DFT results

| formula | space group | system | method | remark | calculated E_g [eV] | lab value |
|---|---|---|---|---|---|---|
| Cd2Si2SbAs3 | C2, monoclinic | - | HSE06 | - | 1.17 | - |
| BaAgBi (100) surface | P4/nmm, tetragonal | 10.0 Å thick layer | HISS+SOC | doubtful: the gap is so narrow that the bands may be crossed or inverted | 0.10 | - |
| LaSi (lanthanum monosilicide) | P21/m, monoclinic | - | HSE03 | - | 0.00 | LaSi (Pnma): band gap 0 eV (metallic, no gap) |
| Ta3Pt4 (110) surface | I4/mmm, tetragonal | 9.5 Å thick layer | r2SCAN | - | 0.00 | - |
| PbCd2STe2 | P3m1 | (11-20) surface, 7.0 Å film | HSE06 | - | 2.22 | - |
| PtAu3In2 | C2/m | - | HISS | - | 0.00 | - |
| ScAsTe (100) surface | P4/nmm, tetragonal | 3.9 Å thick layer | HSE06 | - | 0.68 | - |
| HfSi2C3 (100) surface | Imm2, orthorhombic | 6.4 Å thick layer | HLE16 | - | 1.15 | - |